Simulation summary

elementary step SiF3* → SiF2* + F* on the Si-terminated (210) surface of HfSi (cell with b < c < a) | rev-vdW-DF2 | r(Si···F) of the scissile bond in the transition structure: 2.41 angstrom | transition-state imaginary-mode wavenumber with immobile slab atoms, sign dropped: 142 cm^-1 | q_ads(TS), net Bader charge: -0.95 e | zero-point vibrational energy correction to the forward reaction barrier: -0.02 eV
*SiF3CH3 → *SiF2CH3 + *F on Mo5Si3(110) (Si-terminated) | rev-vdW-DF2 | r(Si···F) of the scissile bond in the transition structure: 1.81 angstrom | transition-state imaginary-mode wavenumber with immobile slab atoms, sign dropped: 61 cm^-1 | q_ads(TS), net Bader charge: -0.35 e | zero-point vibrational energy correction to the forward reaction barrier: -0.03 eV